Simulation summary

Task: estimate the GGA-PBEsol result for tetragonal B2 C1 Ca1 Pt2 (I4/mmm).
Answer: density of states within about 0.4 eV of the Fermi energy 0.167 states/eV per atom

Task: estimate the optB88-vdW result for a neutral Sc_Zn center in rhombohedral Al2 Pd1 Sc4 Zn1 (R3̄m) (32 atoms per supercell).
Answer: density of states within about 0.4 eV of the Fermi energy 0.875 states/eV per atom

Task: estimate the r²SCAN result for Ir4Ru5 (I4/mmm).
Answer: density of states within about 0.4 eV of the Fermi energy 0.869 states/eV per atom

Q: What does GGA-PBEsol give for an Au_Si center in CrB-type ZrSi (1-in-12 replacement)?
A: The density of states within about 0.4 eV of the Fermi energy is 0.405 states/eV per atom.

Task: estimate the mBEEF result for tetragonal Ca1 In5 Pt1 (P4/mmm).
Answer: density of states within about 0.4 eV of the Fermi energy 0.325 states/eV per atom

Task: estimate the optPBE-vdW result for Ir substituting for Al in AlB2 (P6/mmm) (1 in 24).
Answer: density of states within about 0.4 eV of the Fermi energy 0.144 states/eV per atom

Q: What does HSE give for P substituting for Te in Sc7Te (Cmcm) (1 in 4)?
A: The density of states within about 0.4 eV of the Fermi energy is 0.871 states/eV per atom.

Q: What does DFT-LDA give for Hf substituting for Al (site 2 of 3) in FeAl6 (Cmcm) (1 in 24)?
A: The density of states within about 0.4 eV of the Fermi energy is 0.367 states/eV per atom.

Task: estimate the r²SCAN result for a Hg_Zn center in tetragonal Mg1 Ti1 Zn2 (P4/mmm) (1-in-16 replacement).
Answer: density of states within about 0.4 eV of the Fermi energy 0.540 states/eV per atom

Q: What does rev-vdW-DF2 give for a neutral Sb vacancy in Pd6InSb (P4/mmm) (32-atom cell)?
A: The density of states within about 0.4 eV of the Fermi energy is 0.720 states/eV per atom.

Task: estimate the HSE12s result for a neutral Hᵢ center in tetragonal Al1 Cu1 Nb1 (I4mm) (27 atoms per supercell).
Answer: density of states within about 0.4 eV of the Fermi energy 0.287 states/eV per atom

Task: estimate the DFT-LDA result for orthorhombic B1 Fe1 Ni1 (Pnma).
Answer: density of states within about 0.4 eV of the Fermi energy 0.663 states/eV per atom, electron spin polarization in an energy window around EF -40.54 % and largest local magnetic moment (spin contribution) 2.201 μB

Task: estimate the GGA-PBEsol result for a neutral V_Au center in trigonal Au1 In1 Sb1 (P3m1) (27 atoms per supercell).
Answer: density of states within about 0.4 eV of the Fermi energy 0.487 states/eV per atom

Task: estimate the DFT-LDA result for orthorhombic Cu3 Ga1 Hf2 (Fmmm).
Answer: density of states within about 0.4 eV of the Fermi energy 0.701 states/eV per atom

Task: estimate the r²SCAN result for a S_P center (3-fold site) in trigonal Ni1 P1 Rh1 (P31m) (1-in-9 replacement).
Answer: density of states within about 0.4 eV of the Fermi energy 0.395 states/eV per atom

Q: What does r2SCAN+SOC give for monoclinic Cu2 I3 (Cc)?
A: The density of states within about 0.4 eV of the Fermi energy is 0.815 states/eV per atom.

Q: What does HSE give for a neutral Bᵢ center in tetragonal Co2 Ge1 (P4/nmm) (24 atoms per supercell)?
A: The density of states within about 0.4 eV of the Fermi energy is 0.182 states/eV per atom, the electron spin polarization in an energy window around EF is 37.58 %, the total magnetic moment per cell is 23 μB and the largest local magnetic moment (spin contribution) is 1.972 μB.

Task: estimate the HSE03 result for hexagonal Hf1 N2 W1 (P6̄).
Answer: density of states within about 0.4 eV of the Fermi energy 0.124 states/eV per atom

Task: estimate the GGA-PBEsol result for a B_C center in tetragonal C1 Co1 Y1 (P4₂/mmc) (1-in-8 replacement).
Answer: density of states within about 0.4 eV of the Fermi energy 0.683 states/eV per atom, electron spin polarization in an energy window around EF -26.43 %, total magnetic moment per cell 3.694 μB and largest local magnetic moment (spin contribution) 0.621 μB

Task: estimate the HISS result for an As_Si center (site 1 of 2) in orthorhombic Si3 Ti2 (Fmmm) (1-in-18 replacement).
Answer: density of states within about 0.4 eV of the Fermi energy 0.265 states/eV per atom

Q: What does optB88-vdW give for a Ga_Al center (next to 4 Al, 4 Nb and 4 Ti) in tetragonal Al3 Mo1 Nb1 Ti3 (P4mm) (1-in-12 replacement)?
A: The density of states within about 0.4 eV of the Fermi energy is 0.964 states/eV per atom.

Q: What does BLYP give for a Ta_Mo center in cubic Hf1 Mo4 Sc1 (F4̄3m) (1-in-16 replacement)?
A: The density of states within about 0.4 eV of the Fermi energy is 0.891 states/eV per atom.

Task: estimate the GGA-PBEsol result for tetragonal Au2 Ca1 Mg2 (P4/mmm).
Answer: density of states within about 0.4 eV of the Fermi energy 0.457 states/eV per atom

Task: estimate the MS0 result for a neutral V_S center in trigonal S3 Zr2 (P3̄1c) (40 atoms per supercell).
Answer: density of states within about 0.4 eV of the Fermi energy 0.435 states/eV per atom